## loss of the cyclic CH$_{2}$CHCHCHCHCH ligand from adsorbed Ru(cyclo-CH$_{2}$CHCHCHCHCH) to the Ru(10$\bar{1}$5) surface, leaving Ru*
r2SCAN+rVV10//rev-vdW-DF2 results
remark: this method puts whole depositions too far uphill
reaction energy relative to isolated adsorbed species, without coadsorbate interactions: 0.03 eV

## the transition state of the gas-phase oxidative addition RhH(CO)3 + H2 → RhH3(CO)3, singlet path, step 2 of 2
ωB97X-D3(BJ) results
magnitude of the imaginary vibrational frequency: 793 cm-1
net Hirshfeld charge on the first reactant moiety: 0.06 e

## gas-phase conversion of TiBr$_{4}$ to Ti(HCOO)Br$_{3}$ via protonolysis by HCOOH with release of HBr
CCSD(T)//ωB97X-D3(BJ) results
remark: the same calculation in ωB97M-V missed its lab check on transition metals' reaction enthalpies
ΔH$_{r}$(T = 298 K): 21.5 kJ/mol

## amorphous In-Ga-Zn oxide (In:Ga:Zn = 1:1:2), O atom (neighbours Zn at 2.00 Å (which has 4 O), In at 2.17 Å (5 O), In at 2.27 Å (5 O), In at 2.28 Å (5 O); 2.82 Å from the defect) at an O vacancy (charge +2; the missing O was bonded to 1 In, 1 Ga and 2 Zn; nearest metals Zn at 1.8 Å, In at 2.3 Å, Zn at 2.5 Å, Zn at 3.0 Å and Ga at 3.1 Å), 1 eV broadening, energy scale calibrated to ZnO's measured peak
r2SCAN with a full core hole results
remark: not checked against measurements; a learned potential made the glass; includes a lasting rearrangement of the glass
X-ray absorption cross-section σ at O K-edge peak 1 of 2: 0.93 Mb
O K-edge absorption cross section at the 2nd of 2 peaks: 0.74 Mb

## Fe-for-Mo substitution in a freestanding 2H-phase MoS$_{2}$ monolayer
HSE06 results
remark: such sites, shapes and spins missed their lab check
nearest-neighbor Fe–S distance in charge state +2: 2.31 Å
net atomic charge of Fe from Bader analysis, charge state +2: 0.84 e
nearest-neighbor Fe–S distance in charge state +1: 2.31 Å
net atomic charge of Fe from Bader analysis, charge state +1: 1.01 e
nearest-neighbor Fe–S distance in charge state 0: 2.31 Å
net atomic charge of Fe from Bader analysis, charge state 0: 1.05 e

## wurtzite CdSe, As-for-Se substitution
r2SCAN+rVV10 results
number of unpaired spins in charge state +3: 0.0
number of unpaired spins in charge state +1: 0.0
number of unpaired spins in charge state 0: 1
number of unpaired spins in charge state -1: 0.0

## α-quartz SiO$_{2}$ (P3$_{2}$21, no. 154), Ge-for-Si substitution adjacent to a B-for-Si substitution, charge +1, spin 1, about C1 symmetry
HSE06 results
remark: HSE06, which gave the structure, may spread the hole too far
integrated spin density summed over all B sites: -0.04 electrons
integrated spin density summed over all Ge sites: 0.00 electrons
integrated spin density summed over all O sites: 2.05 electrons
integrated spin density summed over all Si sites: -0.01 electrons

## SiMeCl3 adsorbed on bare Mo(110), coverage 0.89 per nm², intact
rev-vdW-DF2 results
remark: at best metastable, as a reacted form is lower in r2SCAN+rVV10
shortest bond from adsorbate Cl to surface Mo: 2.71 Å